Relaxed structures from a DFT study of Mg on Si's site at the Si core of the Frank partial of vacancy type in SiC (P63mc)

They can include metastable forms and reference structures, such as a clean host or a free molecule. Learned potentials proposed many of the starting structures, and made any amorphous part.

The defect in the dipole's cell (C360MgSi359), relaxed in r2SCAN:
720
Lattice="15.9459 -19.0004 0.0069 16.0182 19.0004 0.1043 0 0 12.3107" pbc="T T T"
Si 19.474 -8.428 0.049
C 14.19 -6.492 0.049
C 21.252 -8.987 0.052
C 19.475 -6.54 0.072
Si 15.976 -5.932 0.067
Si 21.233 -5.853 0.073
C 16.019 -4.06 0.102
C 21.229 -3.983 0.11
C 10.705 -3.711 0.066
Si 17.782 -3.441 0.108
Si 12.542 -3.337 0.101
C 17.858 -1.565 0.146
C 8.988 2.87 0.119
C 19.492 3.416 0.144
Si 21.253 3.96 0.135
Si 16.026 4.06 0.148
C 10.688 5.614 0.115
Si 7.121 5.758 0.066
C 21.282 5.824 0.096
C 16.008 5.933 0.12
Si 12.455 6.387 0.117
Si 17.767 6.572 0.112
C 7.13 7.666 0.064
C 12.466 8.265 0.096
C 17.769 8.462 0.089
Si 10.658 8.703 0.085
Si 15.99 9.083 0.09
C 10.662 10.584 0.065
C 26.578 -3.295 0.165
C 12.684 -1.511 0.183
Si 10.974 -0.867 0.233
Si 16.119 -0.936 0.156
Si 21.311 -0.931 0.172
C 16.114 0.93 0.187
Si 19.533 1.55 0.204
Si 14.379 1.553 0.204
C 14.289 3.413 0.159
Si 10.73 3.755 0.152
C 11.038 0.921 0.291
C 21.289 0.909 0.268
Si 9.219 1.029 0.396
Si 6.357 0.232 1.223
C 4.498 -0.356 1.346
C 7.998 -3.321 1.406
C 2.638 -2.903 1.447
Si 4.462 -2.307 1.419
Si 0.806 0.324 1.431
C 25.353 0.422 1.44
C 16.795 -16.751 1.473
C 18.624 -14.196 1.521
C 13.24 -14.041 1.504
Si 15.04 -13.488 1.515
Si 20.412 -13.511 1.548
C 15.043 -11.571 1.543
C 9.731 -11.112 1.52
Si 13.286 -10.828 1.537
C 7.945 -8.396 1.501
Si 11.512 -8.153 1.538
C 6.166 -5.68 1.477
Si 7.969 -5.228 1.462
Si 27.272 0.508 1.525
C 6.352 2.29 1.48
Si 2.674 2.881 1.471
C 20.404 -11.582 1.574
Si 18.611 -10.992 1.562
C 18.597 -9.092 1.581
C 13.263 -8.937 1.554
C 23.927 -8.73 1.599
Si 16.829 -8.457 1.577
Si 22.121 -8.292 1.595
C 16.837 -6.568 1.603
C 22.117 -6.424 1.609
C 11.515 -6.271 1.556
Si 18.604 -5.936 1.613
Si 13.334 -5.835 1.59
Si 23.869 -5.688 1.596
C 18.627 -4.063 1.645
C 13.389 -3.985 1.636
C 23.843 -3.863 1.599
Si 15.172 -3.42 1.647
Si 20.377 -3.41 1.647
Si 9.814 -3.012 1.608
Si 25.531 -2.977 1.603
C 29.158 -2.928 1.591
Si 24.236 -1.124 1.568
C 30.92 -0.305 1.55
C 27.387 2.513 1.578
Si 29.211 3.025 1.584
Si 8.038 3.316 1.631
Si 23.872 3.783 1.603
C 8.031 5.227 1.617
C 23.937 5.626 1.591
Si 25.755 5.992 1.61
Si 9.777 6.11 1.645
Si 20.417 6.496 1.637
C 9.798 7.994 1.627
Si 7.985 8.391 1.604
C 15.123 8.427 1.633
C 20.421 8.379 1.618
Si 23.995 8.715 1.609
Si 13.327 8.952 1.63
Si 18.656 9.074 1.623
C 13.32 10.849 1.609
C 18.646 10.972 1.606
Si 11.51 11.32 1.601
Si 22.203 11.41 1.602
Si 16.86 11.633 1.604
C 11.498 13.227 1.591
C 16.849 13.555 1.586
Si 13.224 14.094 1.587
Si 18.643 14.172 1.578
Si 14.998 16.752 1.569
C 15.266 -1.554 1.692
C 20.463 -1.546 1.695
Si 13.54 -0.914 1.72
Si 18.709 -0.939 1.692
C 18.693 0.927 1.735
Si 16.951 1.563 1.721
C 11.676 3.326 1.703
C 22.094 3.343 1.684
C 16.893 3.439 1.688
Si 13.405 3.997 1.693
Si 18.638 4.054 1.682
C 13.37 5.847 1.66
C 18.642 5.927 1.652
Si 15.122 6.542 1.655
C 9.945 -1.179 1.8
C 13.56 0.928 1.752
Si 11.821 1.512 1.805
Si 22.181 1.5 1.858
C 8.761 -0.067 2.045
C 7.282 -0.56 2.611
Si 7.182 -2.512 2.9
Si 3.575 0.307 2.92
Si 24.5 1.262 2.879
C 14.056 -16.693 3.014
Si 15.888 -16.097 3.018
C 15.92 -14.171 3.049
Si 12.389 -13.301 3.049
Si 8.846 -7.855 3.041
C 8.83 -5.956 3.019
Si 5.315 -4.95 3.008
C 5.351 -3.006 2.968
C 1.732 -0.324 2.959
C 3.594 2.24 3.002
Si 5.41 2.913 3.028
Si 17.72 -13.553 3.064
C 17.72 -11.634 3.094
C 12.385 -11.389 3.072
Si 15.945 -10.969 3.088
Si 21.268 -10.876 3.121
Si 10.639 -10.575 3.062
C 15.934 -9.075 3.109
C 21.253 -8.988 3.129
C 10.599 -8.685 3.071
Si 14.176 -8.37 3.101
Si 19.474 -8.43 3.126
Si 24.8 -8.024 3.14
C 14.189 -6.492 3.127
C 19.478 -6.542 3.148
C 24.8 -6.152 3.14
Si 15.975 -5.932 3.145
Si 10.657 -5.575 3.095
Si 26.529 -5.255 3.138
C 10.704 -3.711 3.143
Si 22.989 -3.313 3.137
Si 28.18 -2.349 3.112
C 23.149 -1.406 3.123
C 28.102 -0.274 3.072
Si 29.991 0.351 3.089
C 24.708 3.083 3.108
Si 26.559 3.32 3.125
C 5.388 4.877 3.08
C 26.607 5.24 3.141
Si 7.121 5.757 3.143
Si 23.075 6.32 3.143
C 7.13 7.665 3.142
C 23.08 8.193 3.147
C 10.664 10.575 3.144
C 21.306 10.839 3.143
C 15.978 10.981 3.148
Si 14.177 11.557 3.144
Si 19.54 11.583 3.141
C 14.158 13.494 3.128
C 19.533 13.503 3.12
Si 15.937 14.187 3.122
C 15.927 16.117 3.106
Si 17.742 16.749 3.09
Si 21.236 -5.861 3.151
C 16.017 -4.061 3.181
C 21.246 -3.993 3.172
Si 17.779 -3.44 3.186
Si 12.541 -3.337 3.178
C 26.496 -3.323 3.157
C 17.855 -1.565 3.223
Si 16.117 -0.935 3.233
Si 21.348 -0.916 3.227
C 8.988 2.87 3.196
C 14.29 3.413 3.236
C 19.49 3.419 3.225
Si 10.73 3.755 3.229
Si 21.246 3.982 3.219
Si 16.027 4.06 3.224
C 10.688 5.613 3.192
C 21.278 5.841 3.18
C 16.01 5.932 3.197
Si 12.456 6.384 3.194
Si 17.769 6.571 3.188
C 12.468 8.261 3.173
C 17.771 8.461 3.166
Si 10.66 8.695 3.164
Si 21.323 8.949 3.154
Si 15.992 9.081 3.167
C 12.681 -1.512 3.259
Si 10.973 -0.867 3.31
C 16.117 0.931 3.26
Si 19.535 1.55 3.284
Si 14.38 1.554 3.279
C 11.037 0.921 3.368
C 21.275 0.915 3.356
Si 9.217 1.029 3.473
Si 6.358 0.232 4.301
C 4.5 -0.356 4.424
Si 7.969 -5.228 4.54
C 7.998 -3.321 4.484
C 2.643 -2.903 4.525
Si 4.465 -2.307 4.497
Si 0.804 0.323 4.509
C 25.272 0.451 4.456
Si 2.673 2.881 4.549
C 16.793 -16.752 4.551
C 18.623 -14.197 4.599
C 13.239 -14.04 4.582
Si 15.038 -13.488 4.593
Si 20.412 -13.512 4.626
C 15.044 -11.571 4.621
C 9.733 -11.106 4.598
Si 18.611 -10.992 4.64
Si 13.288 -10.825 4.615
C 13.264 -8.935 4.633
C 7.945 -8.395 4.58
Si 11.512 -8.152 4.617
C 11.514 -6.27 4.634
C 6.166 -5.68 4.555
Si 24.224 -1.111 4.633
C 30.912 -0.308 4.627
Si 27.207 0.523 4.579
C 6.353 2.29 4.558
Si 14.989 16.749 4.639
C 20.404 -11.582 4.652
C 18.598 -9.093 4.659
C 23.927 -8.733 4.681
Si 16.829 -8.457 4.655
Si 22.12 -8.297 4.674
C 16.839 -6.567 4.68
C 22.116 -6.429 4.688
Si 18.606 -5.936 4.69
Si 13.333 -5.835 4.668
Si 23.866 -5.699 4.681
C 18.635 -4.062 4.716
C 13.387 -3.985 4.713
C 23.835 -3.878 4.681
Si 15.168 -3.42 4.723
Si 20.388 -3.406 4.716
Si 9.814 -3.012 4.686
Si 25.499 -2.975 4.676
C 29.128 -2.936 4.653
C 27.376 2.516 4.65
Si 29.2 3.024 4.66
Si 8.038 3.316 4.709
Si 23.881 3.794 4.666
C 8.031 5.227 4.696
C 23.937 5.638 4.671
C 13.37 5.847 4.738
C 18.641 5.929 4.731
Si 25.758 5.998 4.684
Si 9.778 6.109 4.723
Si 15.123 6.541 4.732
Si 20.415 6.504 4.717
C 9.799 7.991 4.706
Si 7.985 8.388 4.684
C 15.124 8.426 4.71
C 20.42 8.384 4.698
Si 23.996 8.716 4.688
Si 13.329 8.949 4.708
Si 18.656 9.076 4.701
C 13.322 10.846 4.687
C 18.646 10.972 4.684
Si 11.512 11.309 4.682
Si 22.203 11.41 4.68
Si 16.861 11.633 4.682
C 11.502 13.221 4.671
C 16.851 13.553 4.663
Si 13.226 14.086 4.664
Si 18.645 14.172 4.656
C 15.261 -1.554 4.767
C 20.475 -1.543 4.751
Si 13.536 -0.914 4.796
Si 18.715 -0.94 4.761
C 13.557 0.929 4.826
C 18.686 0.926 4.809
Si 16.946 1.563 4.797
C 11.675 3.327 4.78
C 16.891 3.44 4.766
C 22.094 3.353 4.76
Si 13.404 3.996 4.769
Si 18.635 4.055 4.76
C 9.946 -1.179 4.878
Si 11.819 1.512 4.88
Si 22.164 1.508 4.94
C 8.762 -0.067 5.123
C 7.283 -0.56 5.689
Si 24.481 1.266 5.928
C 5.351 -3.006 6.047
Si 7.182 -2.511 5.979
C 1.732 -0.324 6.035
Si 3.575 0.307 5.997
C 14.051 -16.693 6.088
Si 15.884 -16.098 6.095
C 15.919 -14.172 6.127
Si 17.719 -13.553 6.141
Si 12.388 -13.301 6.125
C 12.385 -11.389 6.15
Si 10.639 -10.575 6.14
C 10.599 -8.685 6.15
Si 8.846 -7.855 6.12
C 8.83 -5.956 6.098
Si 5.315 -4.95 6.086
C 28.072 -0.27 6.134
C 3.594 2.24 6.079
Si 5.41 2.913 6.105
C 17.719 -11.634 6.172
Si 15.945 -10.969 6.166
Si 21.268 -10.876 6.2
C 15.934 -9.075 6.186
C 21.253 -8.987 6.209
Si 14.176 -8.369 6.179
Si 19.474 -8.43 6.204
Si 24.799 -8.021 6.224
C 14.189 -6.491 6.204
C 19.477 -6.543 6.226
C 24.798 -6.148 6.224
Si 15.974 -5.932 6.221
Si 21.235 -5.862 6.23
Si 10.657 -5.575 6.173
Si 26.527 -5.253 6.218
C 21.244 -3.995 6.245
C 10.704 -3.71 6.222
Si 22.985 -3.311 6.223
C 26.493 -3.324 6.189
Si 28.171 -2.344 6.185
C 23.14 -1.409 6.196
Si 29.976 0.352 6.161
C 24.703 3.084 6.182
Si 26.553 3.319 6.197
C 5.387 4.877 6.158
C 26.605 5.239 6.217
Si 7.121 5.757 6.222
Si 23.076 6.32 6.222
C 7.13 7.665 6.221
C 23.08 8.193 6.227
C 17.77 8.462 6.244
Si 10.659 8.696 6.243
Si 21.323 8.95 6.234
Si 15.991 9.081 6.245
C 10.663 10.576 6.223
C 21.306 10.84 6.222
C 15.978 10.982 6.225
Si 14.176 11.557 6.223
Si 19.54 11.583 6.22
C 14.158 13.494 6.204
C 19.534 13.503 6.199
Si 15.937 14.187 6.198
C 15.927 16.116 6.174
Si 17.742 16.748 6.163
C 16.016 -4.061 6.254
Si 17.777 -3.441 6.257
Si 12.541 -3.337 6.257
C 17.848 -1.567 6.288
C 12.683 -1.511 6.338
Si 16.112 -0.935 6.305
Si 21.341 -0.92 6.29
C 16.105 0.931 6.331
C 8.988 2.87 6.274
C 14.286 3.414 6.313
C 19.488 3.42 6.303
Si 10.73 3.755 6.308
Si 21.245 3.984 6.291
Si 16.023 4.061 6.301
C 10.688 5.613 6.271
C 21.277 5.843 6.26
C 16.008 5.933 6.274
Si 12.456 6.384 6.272
Si 17.768 6.573 6.266
C 12.468 8.262 6.251
Si 10.974 -0.867 6.388
C 11.038 0.921 6.446
C 21.257 0.911 6.43
Si 14.374 1.554 6.353
Si 19.518 1.55 6.358
Si 9.219 1.029 6.551
Si 6.358 0.232 7.379
C 4.499 -0.357 7.501
C 25.259 0.455 7.527
C 16.793 -16.751 7.627
C 6.166 -5.68 7.633
Si 7.97 -5.227 7.619
C 7.998 -3.321 7.562
C 2.638 -2.903 7.602
Si 4.462 -2.307 7.575
Si 0.802 0.324 7.583
C 6.353 2.29 7.635
Si 2.673 2.881 7.626
C 18.623 -14.197 7.677
C 13.238 -14.042 7.659
Si 15.038 -13.489 7.67
Si 20.411 -13.512 7.704
C 15.043 -11.572 7.699
C 20.404 -11.582 7.73
C 9.732 -11.111 7.675
Si 18.611 -10.992 7.718
Si 13.288 -10.827 7.693
C 18.597 -9.093 7.736
C 13.264 -8.935 7.711
Si 16.828 -8.457 7.732
C 7.945 -8.396 7.659
Si 11.512 -8.153 7.695
C 11.515 -6.271 7.712
Si 13.334 -5.835 7.746
Si 25.525 -2.967 7.746
C 29.155 -2.926 7.711
Si 24.225 -1.113 7.699
C 30.912 -0.305 7.697
Si 27.203 0.525 7.652
C 27.374 2.515 7.725
Si 29.2 3.022 7.735
Si 23.881 3.782 7.738
C 11.499 13.226 7.75
C 16.849 13.554 7.741
Si 13.223 14.095 7.738
Si 18.643 14.172 7.733
Si 14.994 16.752 7.707
C 23.926 -8.729 7.761
Si 22.121 -8.291 7.754
C 16.836 -6.569 7.757
C 22.116 -6.422 7.767
Si 18.602 -5.938 7.767
Si 23.866 -5.68 7.77
C 18.623 -4.066 7.788
C 13.389 -3.985 7.791
C 23.836 -3.852 7.768
Si 15.172 -3.419 7.801
Si 20.371 -3.415 7.783
Si 9.814 -3.011 7.764
C 15.266 -1.554 7.846
C 20.444 -1.555 7.8
Si 18.694 -0.94 7.827
Si 8.039 3.316 7.787
C 22.092 3.346 7.834
C 16.885 3.441 7.843
Si 13.404 3.997 7.848
Si 18.63 4.058 7.835
C 8.031 5.227 7.774
C 23.936 5.627 7.752
C 13.369 5.848 7.816
C 18.638 5.931 7.808
Si 25.758 5.992 7.76
Si 9.777 6.11 7.801
Si 15.122 6.542 7.81
Si 20.413 6.501 7.796
C 9.798 7.994 7.784
Si 7.984 8.392 7.763
C 15.123 8.427 7.788
C 20.42 8.382 7.778
Si 23.996 8.714 7.767
Si 13.327 8.952 7.786
Si 18.656 9.075 7.78
C 13.32 10.849 7.765
C 18.645 10.972 7.762
Si 11.51 11.32 7.762
Si 22.203 11.41 7.758
Si 16.86 11.634 7.76
Si 13.54 -0.914 7.875
C 13.56 0.929 7.906
C 18.653 0.925 7.872
Si 16.927 1.564 7.868
C 11.675 3.326 7.859
C 9.946 -1.178 7.956
Si 11.821 1.512 7.96
Si 22.124 1.504 8.004
C 8.762 -0.067 8.201
C 7.283 -0.559 8.767
Si 24.47 1.257 8.997
C 5.35 -3.006 9.124
Si 7.181 -2.511 9.056
C 1.73 -0.324 9.112
Si 3.573 0.307 9.074
C 14.054 -16.693 9.164
Si 15.886 -16.097 9.172
C 15.919 -14.172 9.205
Si 17.719 -13.553 9.219
Si 12.386 -13.306 9.201
C 17.719 -11.634 9.25
C 12.383 -11.393 9.227
Si 15.945 -10.97 9.243
Si 10.637 -10.579 9.217
C 10.599 -8.688 9.228
Si 8.847 -7.856 9.197
C 8.831 -5.956 9.175
Si 5.315 -4.95 9.164
C 26.578 -3.298 9.175
Si 28.173 -2.362 9.241
C 28.092 -0.271 9.198
Si 29.984 0.353 9.233
C 3.593 2.24 9.156
Si 5.409 2.913 9.183
C 5.387 4.878 9.236
Si 17.736 16.749 9.243
Si 21.267 -10.874 9.277
C 15.934 -9.075 9.265
C 21.252 -8.987 9.285
Si 14.177 -8.37 9.257
Si 19.474 -8.428 9.282
Si 24.799 -8.003 9.303
C 14.19 -6.492 9.283
C 19.474 -6.54 9.302
C 24.801 -6.131 9.302
Si 15.976 -5.932 9.3
Si 21.232 -5.851 9.309
Si 10.658 -5.575 9.251
Si 26.525 -5.183 9.297
C 16.019 -4.06 9.334
C 21.224 -3.98 9.31
C 10.705 -3.71 9.299
Si 17.782 -3.441 9.338
Si 12.543 -3.337 9.334
Si 22.979 -3.301 9.327
C 23.105 -1.376 9.262
Si 21.271 -0.933 9.333
C 24.711 3.061 9.267
Si 26.559 3.307 9.272
C 26.604 5.229 9.296
C 10.688 5.614 9.348
Si 7.121 5.758 9.299
C 21.277 5.831 9.339
Si 23.075 6.31 9.3
Si 17.767 6.572 9.345
C 7.129 7.666 9.298
C 23.079 8.186 9.305
C 12.466 8.265 9.329
C 17.768 8.462 9.323
Si 10.658 8.704 9.321
Si 21.323 8.948 9.312
Si 15.99 9.083 9.323
C 10.662 10.585 9.302
C 21.307 10.838 9.3
C 15.977 10.984 9.303
Si 14.174 11.562 9.3
Si 19.54 11.583 9.297
C 14.155 13.499 9.281
C 19.533 13.503 9.277
Si 15.933 14.189 9.276
C 15.918 16.118 9.254
C 17.857 -1.565 9.374
C 12.684 -1.511 9.416
Si 16.117 -0.935 9.387
C 16.112 0.932 9.418
Si 14.377 1.554 9.436
Si 19.469 1.552 9.415
C 8.988 2.87 9.352
C 14.287 3.414 9.392
C 19.479 3.42 9.377
Si 10.73 3.755 9.385
Si 21.242 3.971 9.365
Si 16.024 4.061 9.381
C 16.008 5.933 9.353
Si 12.455 6.387 9.35
Si 10.975 -0.867 9.466
C 11.039 0.921 9.524
C 21.169 0.897 9.45
Si 9.219 1.029 9.629
Si 6.358 0.232 10.456
C 7.998 -3.321 10.64
C 4.498 -0.356 10.579
C 16.793 -16.752 10.705
C 13.235 -14.047 10.737
Si 15.038 -13.491 10.748
C 7.945 -8.398 10.735
C 6.166 -5.68 10.71
Si 7.97 -5.227 10.696
C 2.637 -2.903 10.679
Si 4.461 -2.307 10.652
Si 0.802 0.323 10.661
C 25.325 0.35 10.651
Si 27.266 0.481 10.736
C 6.353 2.29 10.713
Si 2.673 2.881 10.704
C 18.623 -14.197 10.754
Si 20.412 -13.511 10.781
C 15.042 -11.573 10.777
C 20.404 -11.581 10.807
C 9.728 -11.118 10.753
Si 18.611 -10.991 10.795
Si 13.286 -10.83 10.77
C 18.598 -9.092 10.814
C 13.263 -8.938 10.789
C 23.925 -8.727 10.835
Si 16.829 -8.456 10.81
Si 22.119 -8.287 10.829
Si 11.513 -8.153 10.772
C 16.838 -6.568 10.836
C 22.111 -6.424 10.843
C 11.515 -6.271 10.79
Si 18.604 -5.936 10.845
Si 13.334 -5.835 10.824
Si 23.858 -5.643 10.836
C 23.742 -3.854 10.837
Si 9.814 -3.011 10.842
C 29.13 -2.931 10.806
Mg 25.497 -2.708 10.823
Si 23.665 -0.533 10.813
C 30.912 -0.306 10.776
C 27.376 2.493 10.805
Si 29.207 3.016 10.814
Si 23.877 3.758 10.802
C 23.932 5.607 10.83
Si 25.752 5.984 10.833
Si 7.984 8.395 10.839
Si 23.994 8.713 10.843
C 13.316 10.856 10.842
C 18.645 10.972 10.84
Si 11.506 11.337 10.837
Si 22.203 11.41 10.836
Si 16.859 11.634 10.838
C 11.497 13.252 10.825
C 16.847 13.555 10.818
Si 13.22 14.101 10.817
Si 18.642 14.172 10.811
Si 14.981 16.75 10.792
C 18.632 -4.062 10.873
C 13.39 -3.985 10.869
Si 15.173 -3.419 10.879
Si 20.385 -3.411 10.874
C 15.267 -1.554 10.925
C 20.47 -1.543 10.911
Si 18.708 -0.94 10.92
Si 8.038 3.316 10.865
C 11.676 3.327 10.936
C 22.104 3.293 10.899
C 16.889 3.439 10.923
Si 13.404 3.997 10.926
Si 18.633 4.056 10.916
C 8.031 5.227 10.851
C 13.369 5.848 10.894
C 18.639 5.928 10.887
Si 9.777 6.112 10.878
Si 15.121 6.544 10.888
Si 20.414 6.498 10.873
C 9.798 7.995 10.861
C 15.121 8.429 10.866
C 20.42 8.38 10.854
Si 13.325 8.957 10.863
Si 18.655 9.075 10.857
C 9.946 -1.179 11.034
Si 13.54 -0.914 10.953
C 13.56 0.928 10.986
C 18.678 0.926 10.971
Si 22.062 1.436 10.986
Si 11.821 1.512 11.038
Si 16.941 1.563 10.959
C 8.762 -0.067 11.278
C 7.282 -0.559 11.844
Si 7.181 -2.511 12.133
C 14.058 -16.692 12.245
Si 5.314 -4.95 12.241
C 5.349 -3.006 12.201
C 1.73 -0.324 12.19
Si 3.574 0.307 12.152
Si 24.786 1.234 12.208
C 3.594 2.24 12.234
Si 15.889 -16.096 12.25
C 15.921 -14.171 12.282
Si 17.72 -13.552 12.296
Si 12.387 -13.311 12.28
C 17.72 -11.634 12.327
C 12.378 -11.398 12.305
Si 15.945 -10.97 12.321
Si 10.635 -10.579 12.294
C 15.934 -9.075 12.341
C 10.599 -8.688 12.304
Si 14.177 -8.37 12.334
Si 8.846 -7.856 12.274
C 8.831 -5.956 12.252
Si 10.658 -5.575 12.328
C 28.114 -0.273 12.303
Si 29.995 0.351 12.319
Si 5.409 2.913 12.26
C 24.677 3.034 12.337
C 5.387 4.878 12.313
C 15.919 16.119 12.335
Si 17.737 16.749 12.32
Si 21.268 -10.874 12.355
Si 24.8 -8.004 12.37
C 24.801 -6.132 12.368
Si 26.525 -5.183 12.366
Si 22.986 -3.314 12.354
Si 28.178 -2.364 12.363
C 23.128 -1.402 12.377
Si 26.584 3.307 12.355
C 26.593 5.222 12.374
Si 23.076 6.311 12.374
C 23.079 8.187 12.38
Si 21.323 8.948 12.388
C 21.307 10.838 12.376
C 15.977 10.983 12.38
Si 14.175 11.562 12.377
Si 19.54 11.583 12.375
C 14.155 13.499 12.36
C 19.533 13.503 12.354
Si 15.933 14.189 12.355
